Simulation summary

| Compound | Space group | Case | measured | Method | Remark | Result |
|---|---|---|---|---|---|---|
| ScB$_{4}$As$_{5}$ | No. 160 | - | - | r²SCAN | - | volume 15.6 Å³ per atom |
| ordered AlP$_{0.4}$As$_{0.4}$Sb$_{0.2}$ | No. 119 | - | - | GFN1-xTB (tight binding) | - | elastic constant C11 118.7 GPa; elastic constant C12 33.95 GPa; elastic constant C13 55.78 GPa; elastic constant C33 94.05 GPa; elastic constant C44 -63.46 GPa |
| WMoS3Se | P3m1 | +1.6% biaxial strain in the (0001) plane | - | GFN1-xTB (tight binding) | - | volume 18.2 Å³ per atom |
| antiperovskite Mn$_{3}$ZnC | - | FM | - | GGA-PBE | - | volume 11.6 Å³ per atom |
| B2 AuCd | No. 221 | +2.4% equibiaxial strain in (001) | - | LDA+SOC | - | calculated band gap 0.00 eV |
| Al$_{3}$P$_{2}$As | No. 44 | +2% uniaxial deformation along [001] | - | GGA-PBEsol | - | lattice constant a 3.894 Å; lattice constant b 11.67 Å; lattice constant c 5.646 Å; density 2.819 g/cm³; mean distance to the nearest neighbour 2.388 Å; shortest distance from As to its first shell of neighbours 2.446 Å |
| HfNiSi$_{2}$ | No. 123 | with the lattice vectors of TiNiSi$_{2}$ | - | GGA-PBE | - | net moment 0.00 μB per atom |
| Mg$_{3}$Cu$_{2}$O$_{5}$ | No. 166 | - | - | LDA | - | net moment 0.00 μB per atom |
| GeZrSi$_{2}$O$_{8}$ | No. 82 | - | - | GGA-PBE | - | density 4.917 g/cm³; mean distance to the nearest neighbour 1.727 Å; lattice constant a 4.603 Å; lattice constant c 11.10 Å; mean distance from the Ge site to its 8 nearest neighbours 2.172 Å |
| ordered Ga$_{0.5}$Al$_{0.5}$P | No. 160 | [0001], [1$\bar{1}$00] shear strain component = +3.6% | - | GGA-PBE | doubtful: the cell may not be fully relaxed | energy relative to the unstrained cell 3.577 meV/atom; shear stress 1.321 GPa |
| wurtzite GaN | - | +0.75% equibiaxial strain in (0001) | unstrained GaN (wurtzite, P63mc): band gap = 3.5 eV (300 K) | GW (G0W0@PBE) | - | calculated smallest direct gap 2.832 eV |
| VW$_{2}$S$_{5}$Se | - | nanosheet | - | GGA-PBE | - | mean distance to the nearest neighbour 2.401 Å; height between the outermost atoms 3.264 Å; lattice constant a 3.208 Å; lattice constant b 16.75 Å; mean distance from the V site to its 6 nearest neighbours 2.409 Å |
| Pd$_{3}$As$_{2}$Se$_{2}$ | No. 12 | - | - | MACE-MPA-0 (machine-learned potential) | - | volume 19.7 Å³ per atom |
| ScLaAl$_{2}$O$_{6}$ | No. 164 | - | - | HSE06 | - | calculated band gap 5.08 eV |
| Ru2CTe | Pmn21 | -1.6% biaxial strain in the (001) plane | - | GGA-PBE | - | longest distance from Te to its first shell of neighbours 3.067 Å; strain normal to the (001) plane 2.201 % |
| ordered Cd$_{0.5}$Zn$_{0.5}$Se$_{0.5}$Te$_{0.25}$S$_{0.25}$ | No. 143 | - | - | AM05 | - | calculated band gap 0.95 eV |